Computed values

- LaZn3P3 (space group P6_3/m, hexagonal): r2SCAN meta-GGA band center of the strongest IR absorption 321 1/cm, integrated intensity of the strongest infrared absorption band 1384 km/mol, infrared intensity sum 3788 km/mol, highest polar LO phonon frequency 379 1/cm
- AgCuCdSiS4 (space group I-4, tetragonal): r2SCAN meta-GGA ⟨ħω_LO⟩ 31 meV